First-principles data

formula  space group  system  functional  result
Cu3AuO2  R-3m  temperature: 900, bands: hse06, carriers: electrons, doping: 19  AMSET without the carriers' screening of phonons (r²SCAN's bands fitted to HSE06's, with spin-orbit coupling)  share of polar phonons in the pure crystal's scattering of electrons at 900 K 61 %; rate at which polar phonons scatter electrons in the pure crystal at 900 K 96.1 per ps; Seebeck coefficient with 10¹⁹ electrons per cm³ at 900 K by AMSET -460 μV/K
Zn2SnSiAs4  I-42m  temperature: 900, bands: hse06, carriers: electrons, doping: 19  AMSET without the carriers' screening of phonons (r²SCAN's bands fitted to HSE06's, with spin-orbit coupling)  share of polar phonons in the pure crystal's scattering of electrons at 900 K 79 %; rate at which polar phonons scatter electrons in the pure crystal at 900 K 27.5 per ps; conductivity with 10¹⁹ electrons per cm³ at 900 K by AMSET 294 S/cm; Seebeck coefficient with 10¹⁹ electrons per cm³ at 900 K by AMSET -298 μV/K
tetragonal ordered Hg0.5Zn0.5Se  #122  -  AMSET without the carriers' screening of phonons (r²SCAN's bands fitted to HSE06's, with spin-orbit coupling)  share of polar phonons in the pure crystal's scattering of electrons at 900 K 97 %; ratio of the best axis's peak power factor with electrons at 900 K by AMSET to the worst axis's at that doping 1.1; peak power factor with electrons at 900 K by AMSET along the best axis 4.0 μW/(cm K²); conductivity with 10¹⁹ electrons per cm³ at 900 K by AMSET 172 S/cm; mobility with 10¹⁹ electrons per cm³ at 900 K by AMSET 107 cm²/(V s)
tetragonal ordered Mg0.25Hg0.25Cd0.5S  #121  -  AMSET without the carriers' screening of phonons (r²SCAN's bands fitted to HSE06's, with spin-orbit coupling)  share of polar phonons in the pure crystal's scattering of electrons at 900 K 96 %; ratio of the best axis's peak power factor with electrons at 900 K by AMSET to the worst axis's at that doping 1.1; peak power factor with electrons at 900 K by AMSET along the best axis 3.5 μW/(cm K²); conductivity with 10¹⁹ electrons per cm³ at 900 K by AMSET 45 S/cm; mobility with 10¹⁹ electrons per cm³ at 900 K by AMSET 28 cm²/(V s)
monoclinic divanadium pentoxide (V2O5)  #12  -  AMSET without the carriers' screening of phonons (r²SCAN's bands fitted to HSE06's, with spin-orbit coupling)  share of polar phonons in the pure crystal's scattering of electrons at 900 K 97 %; ratio of the best axis's peak power factor with electrons at 900 K by AMSET to the worst axis's at that doping 8.8; peak power factor with electrons at 900 K by AMSET along the best axis 4.5 μW/(cm K²); conductivity with 10¹⁹ electrons per cm³ at 900 K by AMSET 1 S/cm; mobility with 10¹⁹ electrons per cm³ at 900 K by AMSET 1 cm²/(V s)
wurtzite gallium(III) antimonide  -  temperature: 900, carriers: electrons, doping: 19  r2SCAN  share of polar phonons in the pure crystal's scattering of electrons at 900 K 59 %; rate at which polar phonons scatter electrons in the pure crystal at 900 K 11.4 per ps; conductivity with 10¹⁹ electrons per cm³ at 900 K by AMSET 798 S/cm; electrons' deformation potential 8.3 eV; electronic permittivity, as AMSET was given it 14.3
tetragonal GaPSe4  #112  -  AMSET without the carriers' screening of phonons (r²SCAN's bands fitted to HSE06's, with spin-orbit coupling)  share of polar phonons in the pure crystal's scattering of electrons at 900 K 96 %; ratio of the best axis's peak power factor with electrons at 900 K by AMSET to the worst axis's at that doping 1.2; peak power factor with electrons at 900 K by AMSET along the best axis 4.5 μW/(cm K²); conductivity with 10¹⁹ electrons per cm³ at 900 K by AMSET 11 S/cm; mobility with 10¹⁹ electrons per cm³ at 900 K by AMSET 7 cm²/(V s)
monoclinic KBaBiUO7  #11  -  AMSET without the carriers' screening of phonons (r²SCAN's bands fitted to HSE06's, with spin-orbit coupling)  share of polar phonons in the pure crystal's scattering of electrons at 900 K 100 %; ratio of the best axis's peak power factor with electrons at 900 K by AMSET to the worst axis's at that doping 3.0; peak power factor with electrons at 900 K by AMSET along the best axis 0.9 μW/(cm K²); conductivity with 10¹⁹ electrons per cm³ at 900 K by AMSET 1 S/cm; mobility with 10¹⁹ electrons per cm³ at 900 K by AMSET 1 cm²/(V s)
tetragonal ordered BeSn0.5Ge0.5P2  #82  -  AMSET without the carriers' screening of phonons (r²SCAN's bands fitted to HSE06's, with spin-orbit coupling)  share of polar phonons in the pure crystal's scattering of electrons at 900 K 90 %; ratio of the best axis's peak power factor with electrons at 900 K by AMSET to the worst axis's at that doping 1.3; peak power factor with electrons at 900 K by AMSET along the best axis 74.0 μW/(cm K²); conductivity with 10¹⁹ electrons per cm³ at 900 K by AMSET 66 S/cm; mobility with 10¹⁹ electrons per cm³ at 900 K by AMSET 41 cm²/(V s)
rhombohedral CdAs2Cl2  #166  temperature: 900, bands: hse06, carriers: electrons, doping: 19  AMSET without the carriers' screening of phonons (r²SCAN's bands fitted to HSE06's, with spin-orbit coupling)  share of polar phonons in the pure crystal's scattering of electrons at 900 K 84 %; rate at which polar phonons scatter electrons in the pure crystal at 900 K 113.5 per ps; conductivity with 10¹⁹ electrons per cm³ at 900 K by AMSET 66 S/cm; Seebeck coefficient with 10¹⁹ electrons per cm³ at 900 K by AMSET -307 μV/K
monoclinic Pd3SnO8  #14  -  AMSET without the carriers' screening of phonons (r²SCAN's bands fitted to HSE06's, with spin-orbit coupling)  share of polar phonons in the pure crystal's scattering of electrons at 900 K 72 %; ratio of the best axis's peak power factor with electrons at 900 K by AMSET to the worst axis's at that doping 101.9; peak power factor with electrons at 900 K by AMSET along the best axis 37.1 μW/(cm K²); conductivity with 10¹⁹ electrons per cm³ at 900 K by AMSET 9 S/cm; mobility with 10¹⁹ electrons per cm³ at 900 K by AMSET 6 cm²/(V s)
monoclinic Y2Mo4O15  #14  -  AMSET without the carriers' screening of phonons (r²SCAN's bands fitted to HSE06's, with spin-orbit coupling)  share of polar phonons in the pure crystal's scattering of electrons at 900 K 96 %; ratio of the best axis's peak power factor with electrons at 900 K by AMSET to the worst axis's at that doping 1.4; peak power factor with electrons at 900 K by AMSET along the best axis 0.1 μW/(cm K²); conductivity with 10¹⁹ electrons per cm³ at 900 K by AMSET 0.00 S/cm; mobility with 10¹⁹ electrons per cm³ at 900 K by AMSET 0.0 cm²/(V s)
monoclinic Se2S  #5  -  AMSET without the carriers' screening of phonons (r²SCAN's bands fitted to HSE06's, with spin-orbit coupling)  share of polar phonons in the pure crystal's scattering of electrons at 900 K 25 %; ratio of the best axis's peak power factor with electrons at 900 K by AMSET to the worst axis's at that doping 1.5; peak power factor with electrons at 900 K by AMSET along the best axis 7.2 μW/(cm K²); conductivity with 10¹⁹ electrons per cm³ at 900 K by AMSET 6 S/cm; mobility with 10¹⁹ electrons per cm³ at 900 K by AMSET 4 cm²/(V s)
orthorhombic AgCuB2Se4  #17  -  AMSET without the carriers' screening of phonons (r²SCAN's bands fitted to HSE06's, with spin-orbit coupling)  share of polar phonons in the pure crystal's scattering of electrons at 900 K 88 %; ratio of the best axis's peak power factor with electrons at 900 K by AMSET to the worst axis's at that doping 3.0; peak power factor with electrons at 900 K by AMSET along the best axis 11.8 μW/(cm K²); conductivity with 10¹⁹ electrons per cm³ at 900 K by AMSET 38 S/cm; mobility with 10¹⁹ electrons per cm³ at 900 K by AMSET 24 cm²/(V s)
stannite-type Cu2CdSiTe4  -  temperature: 900, bands: hse06, carriers: electrons, doping: 19  AMSET without the carriers' screening of phonons (r²SCAN's bands fitted to HSE06's, with spin-orbit coupling)  share of polar phonons in the pure crystal's scattering of electrons at 900 K 78 %; rate at which polar phonons scatter electrons in the pure crystal at 900 K 50.1 per ps; Seebeck coefficient with 10¹⁹ electrons per cm³ at 900 K by AMSET -328 μV/K
tetragonal ordered AgIn0.5Ga0.5Te2  #82  temperature: 900, bands: hse06, carriers: electrons, doping: 19  AMSET without the carriers' screening of phonons (r²SCAN's bands fitted to HSE06's, with spin-orbit coupling)  share of polar phonons in the pure crystal's scattering of electrons at 900 K 88 %; rate at which polar phonons scatter electrons in the pure crystal at 900 K 42.6 per ps; conductivity with 10¹⁹ electrons per cm³ at 900 K by AMSET 273 S/cm; Seebeck coefficient with 10¹⁹ electrons per cm³ at 900 K by AMSET -162 μV/K